thermal ALD of NiSi on Ni/Si-terminated NiSi(111) from Ni(iPr-amd)2, then SiHCl3, then H2, doses: 10 Pa for 2 s then 100 Pa for 10 s then 100 Pa for 10 s, with 5 s purges, iPr-amd: N,N'-diisopropylacetamidinate by a mean-field microkinetic model on rev-vdW-DF2 (worse than guessing on published processes) (remark: this model missed its lab check; growth from the precursor alone may be false; the precursor already loosens a ligand as it lands; the model has no sink for the precursor's carbon, so any that stays limits growth; no growth of NiSi, with solid C favoured; that may be false, as this functional puts deposition too far uphill) => net areal density of Ni atoms added per cycle at 100 °C 0.0053 atoms/nm², net areal density of Si atoms added per cycle at 100 °C 0.00 atoms/nm²
thermal Ni(dmap)2/Zn(C2H5)2 ALD process for Ni on Ni(111), doses: 10 Pa for 2 s then 100 Pa for 10 s, with 5 s purges, dmap: 1-dimethylamino-2-propoxide by a mean-field microkinetic model on r2SCAN+rVV10//rev-vdW-DF2 (worse than guessing on published processes) (remark: this model missed its lab check; the model has no sink for the precursor's carbon, so any that stays limits growth; the cycles deposit an excess of the co-reactant's metal, with solid C favoured; the co-reactant alone keeps depositing its own metal) => net areal density of Ni atoms added per cycle at 100 °C 0.00 atoms/nm²
thermal ALD of NiSi2 on Si-terminated NiSi2(111) from Ni(EtCp)2, then SiHCl3, then H2, doses: 10 Pa for 2 s then 100 Pa for 10 s then 100 Pa for 10 s, with 5 s purges by a mean-field microkinetic model on optB88-vdW//rev-vdW-DF2 (worse than guessing on published processes) (remark: this model missed its lab check; growth from the precursor alone may be false; the model has no sink for the precursor's carbon, so any that stays limits growth; saturation is unsure, as dense layers rebuild the surface; unlimited, CVD-like growth from an endless supply of gas, off the film's composition, with solid C favoured) => net areal density of Ni atoms added per cycle at 300 °C 200 atoms/nm², net areal density of Si atoms added per cycle at 300 °C 0.36 atoms/nm²
thermal ALD of Ni2Si on Ni-terminated δ-Ni2Si(100) (axes b < a < c) from Ni(dmap)2, then SiH4, doses: 10 Pa for 2 s then 100 Pa for 10 s, with 5 s purges, dmap: 1-dimethylamino-2-propoxide by a mean-field microkinetic model on RPBE//rev-vdW-DF2 (worse than guessing on published processes) (remark: this model missed its lab check; growth from the precursor alone may be false; the model has no sink for the precursor's carbon, so any that stays limits growth; saturation is unsure, as dense layers rebuild the surface; no growth of Ni2Si, with solid C favoured; that may be false, as this functional puts deposition too far uphill) => net areal density of Ni atoms added per cycle at 100 °C 0.00 atoms/nm², net areal density of Si atoms added per cycle at 100 °C 0.0078 atoms/nm², net areal density of Ni atoms added per cycle at 200 °C 0.00 atoms/nm², net areal density of Si atoms added per cycle at 200 °C 0.0092 atoms/nm²